DFT results

hydroxylated monoclinic ZrO2(-111), with 4.5 bridging OH per nm², surface O atom (bonded to 3 Zr, and to Hf of the adsorbate; 0.9 Å below the adsorbate-free surface's top heavy atom) beside intact adsorbed HfF4, coverage 0.75 per nm² by HSE06 ΔSCF on r2SCAN+rVV10 geometries (remark: its lab check passed, but had no case like this; a bond of the surface opens) → BE(O 1s) relative to E_vac of the surface prior to adsorption (single-line experimental calibration) 534.90 eV, XPS chemical shift of O 1s from the substrate component 0.26 eV
fluorinated w-ZnO(101̄0), 11.9 F nm⁻², O atom (bonded to Mo, and to Zn of the surface; one of 2 alike) of intact adsorbed MoO2Cl2, θ = 0.75 nm⁻² by HSE06 ΔSCF on r2SCAN+rVV10 geometries (remark: its lab check passed, but had no case like this; the surface is metastable, as it has a lower form; partly dissociated, with a bond stretched by over 18%; at best metastable, as a reacted form is lower; a bond of the surface opens) → BE(O 1s) relative to E_vac of the surface prior to adsorption (single-line experimental calibration) 537.77 eV, XPS chemical shift of O 1s from the substrate component 0.52 eV